Formula, Case, Theory, Result
2H-aluminum nitride, "vacancy-beryllium pair (V(N)–Be(Al)), charge -1, spin 1/2, about Cs symmetry, nucleus: Be with 3 N at 1.71 to 1.72 Å, part of the defect, 3.39 Å from the atom with the most spin", HSE06, isotropic ⁹Be hyperfine coupling a 0.34 MHz; axial ⁹Be hyperfine coupling b (A∥ = a + 2b) -0.18 MHz; quadrupole coupling eQVzz/h of ⁹Be 1.93 MHz; field-gradient asymmetry η 0.05; net spin on the atom (in its Voronoi cell) 0.007 electrons; net p spin on the atom (in its PAW sphere) -0.001 electrons
h-boron nitride, "beryllium-beryllium pair (Be(B)–Be(B)), at the measured lattice, charge -1, spin 1/2, about C2 symmetry, nucleus: Be with 3 N at 1.55 to 1.58 Å, part of the defect, 1.58 Å from the atom with the most spin, mean of 2 alike", DD-PBE0 on HSE06 geometries, isotropic ⁹Be hyperfine coupling a 3.65 MHz; axial ⁹Be hyperfine coupling b (A∥ = a + 2b) -2.11 MHz; quadrupole coupling eQVzz/h of ⁹Be 2.36 MHz; net spin on the atom (in its Voronoi cell) 0.018 electrons
diamond (carbon), "tin-beryllium pair (Sn(C)–Be(C)), charge -1, spin 1/2, about C3v symmetry, nucleus: Be with 6 C at 1.62 to 2.06 Å and 1 Sn at 1.96 Å, part of the defect and with the most spin", DD-PBE0 on HSE06 geometries, isotropic ⁹Be hyperfine coupling a -38.3 MHz; axial ⁹Be hyperfine coupling b (A∥ = a + 2b) -4.21 MHz; quadrupole coupling eQVzz/h of ⁹Be 1.67 MHz; net spin on the atom (in its Voronoi cell) 0.217 electrons